Calculated properties

the reaction Pt(CH3)2(CO)2(g) + 2 NH3(g) → Pt(s) + 2 HCN(g) + 2 CO(g) + 5 H2(g)
functional: rev-vdW-DF2
remark: this method missed its lab check, putting depositions too far uphill
electronic reaction energy: 5.64 eV
reaction free energy with each gas at 1 bar (200 °C): 0.95 eV
reaction free energy with each gas at 1 bar (300 °C): 0.21 eV
reaction free energy with each gas at 1 bar (400 °C): -0.54 eV